Calculated properties

According to PBEsol, TaNO (C2/m) has an E<sub>f</sub> of -2.00 eV per atom.

At the r2SCAN level, TlMgInCl6 (P312) shows an E<sub>f</sub> of -1.62 eV per atom.

According to r²SCAN+D3(BJ), Sr<sub>2</sub>SCl<sub>2</sub> (R-3m) has an E<sub>f</sub> of -2.70 eV per atom.

At the WC level, MgRbH<sub>2</sub>F (P4/mmm) shows an E<sub>f</sub> of -1.40 eV per atom.

At the RPA@r²SCAN level, SnCu<sub>4</sub>Ni (F-43m) (remark: doubtful: it includes the strain energy of another functional's geometry) shows an E<sub>f</sub> of 0.06 eV per atom.

At the vdW-DF2 level, YLaSbC<sub>2</sub> (I4mm) shows an E<sub>f</sub> of 0.11 eV per atom.

According to r2SCAN, GaRuY (P-62m) has an E<sub>f</sub> of -0.55 eV per atom.

According to optB86b-vdW, InCu (P6/mmm) has an E<sub>f</sub> of 0.01 eV per atom.